Simulation summary

Task: estimate the r2SCAN result for a Zn atom (bonded to 4 O; 3.60 Å from the defect) at an O vacancy (charge +2; the missing O was bonded to 1 Ga and 3 Zn; nearest metals Zn at 2.1 Å, Zn at 2.3 Å, Ga at 2.9 Å, Zn at 2.9 Å and Zn at 3.4 Å) in amorphous In-Ga-Zn oxide (In:Ga:Zn = 1:1:2) (remark: not checked against measurements; a learned potential made the glass; without the cell's charged background, about 0.2 eV higher per unit of positive charge; with the core hole its sign may differ).
Answer: initial-state zinc 1s core-electron binding energy minus its mean value in the film without defects 0.11 eV and initial-state chemical shift of the Zn 1s XPS binding energy from the same atom's defect-free value -0.03 eV

Task: estimate the HSE06 result for the F-Y pair (FO–YHf) in monoclinic HfO2 (charge -1, spin 1/2, on the O site with 3 Hf at a mean 2.08 Å, about C1 symmetry, nucleus: Hf with 7 O at 2.04 to 2.24 Å, 3.53 Å from the atom with the most spin) (remark: hardly checked against measurements for such a metal; the orbital term is left out, and may be large; the isotropic part lacks core polarization).
Answer: ¹⁷⁷Hf Fermi contact hyperfine interaction 12.4 MHz and ¹⁷⁷Hf anisotropic hyperfine parameter b (A∥ = a + 2b) -0.35 MHz